DFT results

[LAK + Boltzmann transport with a constant mean free path] CuLuAs2 [P4/nmm], r2SCAN-relaxed structure (remark: not checked against measurements): transverse Lorentz-force magnetoresistance Δρ/ρ (mean over three axes, B × MFP = 100 T nm) = 1.4 %, transverse Lorentz-force magnetoresistance Δρ/ρ (mean over three axes, B × MFP = 1000 T nm) = 55 %, ordinary (orbital) longitudinal magnetoresistance averaged over three axes at a field–mean-free-path product of 100 T nm = 0.57 %, ordinary (orbital) longitudinal magnetoresistance averaged over three axes at a field–mean-free-path product of 1000 T nm = 8.9 %
[PBEsol on HSE06 geometries] SiO2/Si(001) stack (structure 3), Si dangling bond (backed by three Si, a centre of the Pb family) (charge -1; 0.7 Å into the Si from the interface; nearest its centre are Si at 0.0 Å, Si at 2.3 Å and Si at 2.3 Å) in a stack (remark: atoms' shifts narrowly missed their lab check; one small model of the interface): defect-induced O 1s XPS binding energy shift in the initial-state approximation for the one atom of the higher-valued of 2 types located 3.5 Å from the center of the defect = -0.34 eV, Si 2p ΔBE due to the defect (initial state, single atom, r = 3.6 Å from the defect centre) = -0.36 eV, Si 2p ΔBE due to the defect (initial state, single atom, r = 3.7 Å from the defect centre) = -0.37 eV, Si 2p ΔBE due to the defect (initial state, single atom, r = 3.8 Å from the defect centre) = -0.38 eV, O 1s ΔBE due to the defect (initial state, single atom, r = 3.9 Å from the defect centre) = -0.34 eV, O 1s ΔBE due to the defect (initial state, single atom, r = 4.0 Å from the defect centre) = -0.37 eV
[ωB97M-V//ωB97X-D3(BJ)] TaCl4(NSi2H6)⁻(g) → TaCl4(g) + NSi2H6⁻(g) (remark: not checked against measurements): 0 K dissociation energy = 3.31 eV
[harmonic transition-state theory on r2SCAN+rVV10//rev-vdW-DF2] H atom transfer from adsorbed HN(CH3)2 to the Si-terminated TaSi2(10-12) surface, leaving N(CH3)2* (remark: the same calculation in rev-vdW-DF2 missed its lab check on barriers): log10 of the forward rate coefficient in s⁻¹ at 200 °C = 4.3, log10 of the forward rate coefficient in s⁻¹ at 300 °C = 5.8, log10 of the forward rate coefficient in s⁻¹ at 400 °C = 6.9, log10 of the backward rate constant in site⁻¹ s⁻¹ at 300 °C and unit coverages = 1.1, log₁₀ of the surface reaction probability per collision from the gas phase at 300 °C = -0.5
[DD-PBE0 + transition-state theory with r2SCAN prefactors] low-density amorphous InGaZnO4 (mass density 4.75 g/cm³) containing an H_i defect, 168-atom cell, configuration 8 (remark: a learned potential made the glass; the activation energy is too high, to judge by measurements): log10 of the defect diffusion coefficient in cm²/s for charge state +1 at 100 °C = -26.6, log10 of the defect diffusion coefficient in cm²/s for charge state +1 at 200 °C = -21.4, log10 of the defect diffusion coefficient in cm²/s for charge state +1 at 300 °C = -18.0, log10 of the defect diffusion coefficient in cm²/s for charge state +1 at 400 °C = -15.6
[r2SCAN + Landauer transport] C11b MoSi2(110) / 2 atomic planes of rock-salt TiN(001) / C11b MoSi2(110) junction, films in order from the bottom, supercell of 6/12/6 surface cells, strained ≤ 2.5% to match, close-packed rows of each film at 3° then 3° to those of the film below (remark: this method missed its lab check on sharp joins of pure metals; an idealized interface; sensitive to the cell, as the crystal has few channels): specific resistance = 8.66 fΩ m², R̄ = 48.9 %, Landauer conductance per unit cross-sectional area = 0.05650 ×10¹⁵ S/m²
[LAK on r2SCAN geometries] amorphous In-Ga-Zn-O (In:Ga:Zn = 1:2:1), Ga atom (bonded to 4 O; 3.96 Å from the defect) at an O vacancy holding one H (charge +1; as H on metal; the missing O was bonded to 1 Ga and 3 Zn; nearest metals Zn at 1.7 Å, Zn at 1.9 Å, Zn at 2.1 Å, Ga at 2.7 Å and In at 3.5 Å) (remark: such values missed their lab check; a learned potential made the glass): ⁷¹Ga quadrupolar coupling constant C_Q = 13.0 MHz
[HSE06-D3(BJ)//r2SCAN+rVV10] AlN(0001) fully covered by NH2 and NH3 in a 3:1 ratio, one per top Al site, reaction N-H* + Mo(C6H6)2 → N-Mo(C6H6)(C6H6·H)*, A = 1.00 nm² per cell (remark: r2SCAN+rVV10 missed its lab check on barriers; a lower path may exist; a structure isn't fully relaxed; the polar slab has an unscreened field): apparent barrier (transition state vs. separated reactants) = 3.08 eV
[PBE0-D3(BJ)//ωB97X-D3(BJ)] the gas-phase ion-pair formation e⁻ + GaH2Et → GaHEt⁺ + H⁻ + e⁻ (remark: not checked against measurements): thermochemical threshold E_th(0 K) = 9.00 eV
[vdW-DF2] Ta(NMe2)5 adsorbed on bare Cu(111), molecularly adsorbed at 0.67 per nm² (remark: the same calculation in r2SCAN+rVV10 missed its lab check): adsorption energy (negative if bound) = -0.79 eV
[r2SCAN + spin-orbit coupling] SrNi2Al9 [P6/mmm], r2SCAN structure: ρ₀λ product along a (constant mean free path approximation) = 21.2 ×10⁻¹⁶ Ω m², ρ₀λ product along c (constant mean free path approximation) = 15.8 ×10⁻¹⁶ Ω m², ρ_0λ from the directionally averaged conductivity in the constant-mean-free-path approximation = 19.0 ×10⁻¹⁶ Ω m²
[LAK ΔSCF on r2SCAN geometries] amorphous InZnO_x (In/Zn = 1/3), O atom (neighbours Zn at 1.86 Å (which has 4 O), Zn at 1.90 Å (4 O), Zn at 1.92 Å (4 O); 3.65 Å from the defect) at interstitial H (charge -1; as H on metal; nearest metals Zn at 1.7 Å, Zn at 1.7 Å, Zn at 2.5 Å, Zn at 2.7 Å and Zn at 2.8 Å) (remark: not checked against measurements; a learned potential made the glass; usually not the lowest form at this charge; without the cell's charged background, about 0.2 eV higher per unit of positive charge): ΔBE(O 1s) relative to the O mean in the defect-free film = -0.92 eV
[r2SCAN ΔSCF on r2SCAN+rVV10 geometries] Si(100)-(2×1) with the dangling bond of every dimer atom saturated by one Cl, C atom (in C4H10AlO; bonded to H, O and 2 C) of reacted AlMe2(OiPr) (split into C4H10AlClO (with Cl from the slab, with no bond to the surface) and CH3 (on Si)), adsorption density 0.85 nm⁻² (remark: not checked against measurements; other products may be lower): E_B(C 1s) − E_B(C 1s of C bonded to H, O and 2 C in gaseous AlMe2(OiPr)) = -0.75 eV, initial-state part of the C 1s shift (relative to C bonded to H, O and 2 C in gaseous AlMe2(OiPr)) = 0.35 eV, final-state (screening) part of the C 1s shift (relative to C bonded to H, O and 2 C in gaseous AlMe2(OiPr)) = -1.10 eV
[RPBE] Ir_4 on TiN(111):NH, with NH in all sites of the next N layer, most stable structure located, not reacted with the substrate (remark: the same calculation in r2SCAN+rVV10 missed its lab check; rests on an intact structure that is metastable against reacting with the surface; an idealized termination): binding energy per atom relative to isolated adatoms (positive = bound) = 1.17 eV, adatom detachment energy (one atom, final state an isolated adatom) = 2.05 eV, excess energy per atom relative to the bulk metal = 3.00 eV, E_b = (E_slab + n E_atom − E_cluster/slab)/n = 3.53 eV, fragmentation energy, N → 2 + 2 atoms, both fragments adsorbed = 2.17 eV
[optB88-vdW//rev-vdW-DF2] Ti(CH3)Cl3* → Ti(CH3)Cl2* + Cl* on C49 TiSi2(021) (Si-terminated, a < c < b setting) (remark: this method puts whole depositions too far uphill; the surface itself rearranges): energy change of the surface reaction, each species adsorbed on its own = -1.28 eV
[harmonic transition-state theory on RPBE//rev-vdW-DF2] reaction Zr(N(CH3)2)* + H* → Zr* + HN(CH3)2* on Si-terminated ZrSi2(021) (axes c < a < b): log10(k_f/s⁻¹) at 200 °C, per site at unit coverages = -14.3, log10(k_f/s⁻¹) at 300 °C, per site at unit coverages = -9.8, log10(k_f/s⁻¹) at 400 °C, per site at unit coverages = -6.5, log10 of the backward rate constant in site⁻¹ s⁻¹ at 300 °C and unit coverages = 4.4
[optB88-vdW//rev-vdW-DF2] reaction N2H4* → 2 NH2* on Ir(111) precovered with 1.9 (MeCp) per nm², in-plane cell area 1.61 nm² (remark: the same calculation in rev-vdW-DF2 missed its lab check on clean surfaces' barriers): forward barrier E_a,fwd, referenced to the adsorbed reactant = 0.32 eV, activation energy of the reverse reaction from the separately adsorbed products = 1.34 eV
[HSE06] wurtzite GaN [P63mc], N on Ga's site, charge +3, spin 1/2, about Cs symmetry, nucleus: Ga with 4 N at 1.92 to 1.95 Å, 1.92 Å from the atom with the most spin, mean of 2 alike: ⁶⁹Ga nuclear quadrupole coupling eQV_zz/h = -10.4 MHz, electric field gradient asymmetry parameter = 0.39, N↑ − N↓ in the atom's Voronoi cell = -0.004 electrons, l = 0 projected spin population in the atom's PAW sphere = -0.006 electrons, p-projected spin magnetization within the atom's PAW sphere = -0.011 electrons, atomic d spin population ρ_d (PAW sphere) = 0.010 electrons
[PBEsol on rescaled r2SCAN geometries] Nb [Im-3m], free-standing 0.67 nm thick (111) film, 7 atomic layers (remark: not checked against measurements): energy ΔE above the bulk crystalline phase (T = 0 K) = 0.881 eV per atom, energy relative to bulk, normalised to the nominal surface area (T = 0 K) = 2.64 J/m2
[r2SCAN molecular dynamics] pristine Ru(0001), one impact of a neutral 35 eV Ar atom, 0° off normal, aimed 0.1 Å from the center of the most open top-layer hollow, initial line of flight 1.46 and 1.58 Å from two top Ru atoms, T_sub = 0 K, depth w.r.t. the uppermost host atom (+ below, − above) (remark: one trajectory, not a mean): shortest projectile–atom distance in the 41 fs snapshot = 1.82 angstrom, shortest projectile–atom distance in the 107.2 fs snapshot = 2.76 angstrom, shortest projectile–atom distance in the 129.7 fs snapshot = 3.09 angstrom, shortest projectile–atom distance in the 150.2 fs snapshot = 3.54 angstrom, shortest projectile–atom distance in the 189.5 fs snapshot = 4.43 angstrom
[rev-vdW-DF2//r2SCAN+rVV10] a-SiO2 slab with 4.1 surface OH per nm², reaction [C2H2O2]H* + RuO4 → [C2H2O2]ORuO2(OH)* at a full inhibitor layer of acetic acid (bound by AcOH + OH* → C2H3O2* + H2O; 3.4 per nm²), A = 1.45 nm² per cell (remark: not checked against measurements; one patch of a glass that a learned potential made; the slab has a lower form): apparent barrier (transition state vs. separated reactants) = 0.93 eV, transition-state energy relative to the adsorbed state = 1.37 eV, ΔE_r for forming the adsorbed products from the non-interacting reactants = -0.76 eV
[r2SCAN with HSE06 band edges] cubic diamond (carbon), K interstitial defect (K(i)) (remark: the carriers may be the host's own; a lower state may be missing; not converged with the cell's size; the host's gap may be too narrow): ε(0/+1) − E_v = 2.77 eV, E_c − ε(0/+1) = 2.53 eV
[r2SCAN] amorphous In-Ga-Zn-O (In:Ga:Zn = 2:2:1), Zn atom (bonded to 4 O at 1.82 to 2.24 Å), melt-quench model no. 8, without defects (remark: such values missed their lab check; a learned potential made the glass): electric quadrupole interaction constant C_Q(⁶⁷Zn) = -44.9 MHz, quadrupolar asymmetry parameter η_Q = 0.38
[PBEsol] CuZrSi2 [P4/nmm], r2SCAN-relaxed structure: v_F (Fermi-surface average) = 5.51 ×10⁵ m/s